Simulation summary

HSE06 hybrid DFT gives NaTiSe4 (P21/c) (+3% isotropic strain within the (010) plane) a longest Na–neighbour distance in the first coordination sphere of 3.635 Å and a lattice strain Δd/d0 of the (010) planes of -2.319 %.

HSE06+D3 predicts that Na2H16SO12 (P-1) (+1.5% isotropic strain within the (001) plane) has a longest Na–neighbour distance in the first coordination sphere of 2.625 Å.

r2SCAN meta-GGA gives Na4Si3Ge (Pmm2) (+0.5% biaxial strain in the (010) plane) a longest Na–neighbour distance in the first coordination sphere of 3.841 Å and a lattice strain Δd/d0 of the (010) planes of -0.171 %.

GGA-PBEsol gives Na2AuCoO4 (Pm) (+2% isotropic strain within the (100) plane) a longest Na–neighbour distance in the first coordination sphere of 2.624 Å and a lattice strain Δd/d0 of the (100) planes of -0.389 %.

GGA-PBEsol predicts that Na3PuO4 (Fmmm) (+3.6% equibiaxial strain in (001), other strain components zero) (remark: doubtful: the result may have an error that comes from the set-up or the analysis) has a longest Na–neighbour distance in the first coordination sphere of 2.496 Å.

GGA-PBEsol gives alpha-NaHg (pressure: 2 GPa) a longest Na–neighbour distance in the first coordination sphere of 4.353 Å and a dilatation ΔV/V of -8.986 %.

HSE06 hybrid DFT gives Na5HF4 (C2/m) (+1% isotropic strain within the (010) plane) a longest Na–neighbour distance in the first coordination sphere of 2.375 Å and a lattice strain Δd/d0 of the (010) planes of -0.566 %.